Calculated properties

G0W0 from r2SCAN, with spin-orbit coupling where it matters, averaged at 300 K, over all directions predicts that MgNa2GeO4 (Pc, #7) has an average hole effective mass (G0W0) of 6.35 m_e.

r2SCAN+rVV10 predicts that Si5O25P6 (R-3, #148) has a volumetric mass density of 2.82 g cm⁻³, a decomposition energy (negative if stable) of -4 meV atom⁻¹ and a cohesive energy (E_coh) of 5.88 eV/atom.

DFT-HSE06 gives Ca2VO3 (P-3m1) (remark: without scattering by spins) a BTE-calculated a-axis lattice thermal conductivity κL at room temperature at the HSE06 level of 24.27 W m⁻¹ K⁻¹, a κL along b at room temperature (BTE, HSE06) of 24.27 W m⁻¹ K⁻¹, a BTE-predicted c-direction phonon thermal conductivity κph at room temperature in HSE06 of 21.83 W m⁻¹ K⁻¹, a directionally averaged lattice thermal conductivity κL of the isotopically pure crystal at room temperature from the HSE06 phonon BTE of 24.12 W m⁻¹ K⁻¹ and a maximum directional lattice thermal conductivity κ_lat at room temperature (BTE with HSE06 force constants) of 24.27 W m⁻¹ K⁻¹.

DFT-PBEsol predicts that Pd5MgTe (P4/mmm, #123) has a volume per atom of 16.6 Å^3/atom.